compound; space group; case; functional; remark; result
LaO8TaTi2; I-4m2, tetragonal; -; revPBE; -; atomic volume 13.6 Å³/atom
LiCu2CoF7; C2/c; -; PBE+U; -; maximum site-projected spin moment 2.850 Bohr magnetons
MnCoPd3Ni3; Pmm2; -; PBE; -; "a-axis length 3.689 angstrom; cell length b 3.763 angstrom; c-axis lattice parameter 7.518 angstrom; theoretical density 9.693 g/cm³; mean nearest-neighbour distance 2.586 angstrom"
GeSiTe8Zr2; Pmmm, orthorhombic; -; LAK; doubtful: it includes the strain energy of another functional's geometry; formation enthalpy -0.17 eV/atom
AlN2Sc; P3m1, trigonal; with the lattice vectors of ScGaN2; PBE; -; mean electronic dielectric constant ε∞ 5.875
CdCoF4; Cmmm, orthorhombic; NSP calculation; PBEsol+U; doubtful: it includes the strain energy of another functional's geometry; ΔE vs. the FM-initialized calculation 2422 meV per Co atom
SSe2Zn3; I-4m2, tetragonal; -2% axial strain in the [001] direction; PBEsol; -; average strain perpendicular to the loading direction 0.765 %
Bi2Sb2Se3Te3; R3m; -2% uniaxial strain along [1-100]; PBE+D3(BJ); -; computed energy gap 0.22 eV
cubic GeO3Ti; -; -; GW (G₀W₀@LDA); doubtful: the step to a band edge, which was taken from another method's bands, may not hold here; computed lowest direct band-gap energy E_dir 3.370 eV
GeNi3Pd3Si2; P-6, hexagonal; -; PBEsol; -; formation enthalpy -0.63 eV/atom
CdCoTe2; P-4m2, tetragonal; -; PBE; -; "theoretical density 5.828 g/cm³; mean nearest-neighbour distance 2.641 angstrom; a-axis length 4.395 angstrom; c-axis lattice parameter 6.293 angstrom; average nearest-neighbor distance at the 4-coordinate Co site 2.572 angstrom"
Nb5As6; P63/mcm; -; PBEsol; -; electronic DOS in a window of about ±0.4 eV centered on the Fermi energy 0.533 states/eV per atom